{"formula": "Cl6 Cs2 K1 Pm1", "sg": "P21/c, monoclinic", "xc": "r2SCAN+rVV10", "electron effective mass m* [m_0]": 3.60}
{"formula": "Fe2 Mn1 O12 P3", "sg": "Pm, monoclinic", "xc": "r2SCAN+U", "electron effective mass m* [m_0]": 3.70}
{"formula": "AgGaCr4S8", "sg": "F-43m", "xc": "r2SCAN", "electron effective mass m* [m_0]": 0.49}
{"formula": "C22H16O2", "sg": "Pc, monoclinic", "xc": "r2SCAN+rVV10", "electron effective mass m* [m_0]": 11.00}